Simulation summary

[transition-state theory on rev-vdW-DF2//r²SCAN+rVV10 (no better than guessing on published processes)] clean W(110) vs. amorphous SiO2 with 4.1 OH/nm², initial uptake of tetraisopropoxohafnium after the inhibitor (dimethylamino)trimethylsilane (100 Pa; a full layer wherever it stays), precursor at 10 Pa (remark: this method missed its lab check on sticking probabilities; first steps on ideal surfaces, not a film's selectivity; one patch of a glass that a learned potential made; the slab has a lower form; this approach missed its lab check on selectivity; uptake on SiO2 may be too high; uptake on W(110) may be too high): log10 of the ratio of the uptake rate on W(110) to that on SiO2 at 150 °C = 3.4, log10 of the ratio of the uptake rate on W(110) to that on SiO2 at 250 °C = 2.7
[HSE06 on r²SCAN+rVV10 geometries] Si-doped monoclinic ZrO2 (P21/c) with 6.25% of cation sites substituted, clamped to the polar phase's (111) plane at -2% biaxial strain, in its own lowest orientation, one quasi-random Zr30Si2O64 cell (remark: not checked against measurements; the polar phase is strongly distorted; the monoclinic phase is strongly distorted): highest occupied energy level vs. that of the ferroelectric Pca2_1 film, aligned on the anions = -0.17 eV, ΔE_CBM vs polar Pca21 film (anion alignment) = 0.05 eV